DFT results

VASP (PBE+U) run on Ga30In6N36 containing carbon as an impurity finished: defect energy level relative to the valence band maximum = 0.9546 eV, Eb (hole capture) = 0.394 eV, log₁₀ Cp = -9.00 cm³/s, radiative electron capture coefficient = 0.236 10⁻¹³ cm³/s
DFT-r2SCAN run on CdZrF6 [R-3] finished: E_form = -3.45 eV atom⁻¹